Compound	Symmetry	Case	Functional	Remark	Result
Ti-Ni-Zn compound Ti$_{2}$Ni$_{2}$Zn$_{3}$	No. 166	manganese replacing nickel ($\mathrm{Mn_{Ni}}$), 1 in 8	optPBE-vdW	-	density of states within about 0.4 eV of the Fermi level 0.569 states/eV per atom
L11 PtCu	R-3m	-	TASK	-	density of states within about 0.4 eV of the Fermi level 0.432 states/eV per atom
Ag-Rh-Ni-Pt compound AgRh$_{3}$NiPt$_{4}$	No. 42	-	r2SCAN+rVV10	-	density of states within about 0.4 eV of the Fermi level 1.087 states/eV per atom; spin polarisation near the Fermi level -30.13 %; largest spin moment on one atom 1.107 μB
V-Ir compound V$_{11}$Ir	No. 71	-	r2SCAN+SOC	-	density of states within about 0.4 eV of the Fermi level 1.203 states/eV per atom
Pd-Al compound Pd$_{7}$Al	No. 225	-	r2SCAN+rVV10	-	density of states within about 0.4 eV of the Fermi level 1.112 states/eV per atom
La3NiIn5	P31m	neutral In vacancy (9-fold site), 27-atom cell	HISS	-	density of states within about 0.4 eV of the Fermi level 0.362 states/eV per atom
Zr2TiC	P-6m2	B substituting for C, 1 in 8	DFT (PBEsol)	doubtful: the average over energy may be far from the value at the Fermi level itself, and can even change the other way	density of states within about 0.4 eV of the Fermi level 0.845 states/eV per atom
cobalt nickel germanide (Co$_{3}$Ni$_{5}$Ge$_{8}$)	No. 6	indium replacing germanium ($\mathrm{In_{Ge}}$) (site 2 of 8), 1 in 16	DFT (r2SCAN)	-	density of states within about 0.4 eV of the Fermi level 0.368 states/eV per atom
TiPd2	I4/mmm	In substituting for Ti, 1 in 9	DFT (PBEsol)	-	density of states within about 0.4 eV of the Fermi level 0.631 states/eV per atom
ordered Ba$_{1.5}$Ca$_{0.5}$Mg	No. 123	neutral magnesium vacancy ($\mathrm{V_{Mg}}$), 24-atom cell	r2SCAN+SOC	-	density of states within about 0.4 eV of the Fermi level 1.158 states/eV per atom
ZnOsF6	R-3	Nb substituting for Os, 1 in 4	DFT (PBEsol)	-	density of states within about 0.4 eV of the Fermi level 0.551 states/eV per atom; spin polarisation near the Fermi level -72.58 %; net spin moment of the cell 5 μB; largest spin moment on one atom 1.010 μB
NbTi2Si2C5	P3m1	Ga substituting for Si (site 1 of 2), 1 in 8	r2SCAN+SOC	-	density of states within about 0.4 eV of the Fermi level 0.278 states/eV per atom
ordered Ta$_{2}$W$_{2.5}$Mo$_{0.5}$	No. 123	zirconium replacing tantalum ($\mathrm{Zr_{Ta}}$) (site 1 of 2), 1 in 16	DFT (r2SCAN)	-	density of states within about 0.4 eV of the Fermi level 0.618 states/eV per atom
Sr-Ga compound SrGa$_{6}$	No. 123	-	rMS-RPBEl	-	density of states within about 0.4 eV of the Fermi level 0.291 states/eV per atom
zirconium tin platinum selenide (ZrSnPt$_{3}$Se$_{10}$)	No. 156	bismuth replacing selenium ($\mathrm{Bi_{Se}}$) (site 7 of 10), 1 in 30	r2SCAN+D3(BJ)	-	density of states within about 0.4 eV of the Fermi level 0.182 states/eV per atom
titanium nitride (Ti$_{6}$N$_{5}$)	No. 12	neutral nitrogen vacancy ($\mathrm{V_{N}}$) (site 2 of 3), 33-atom cell	DFT (PBEsol)	-	density of states within about 0.4 eV of the Fermi level 0.450 states/eV per atom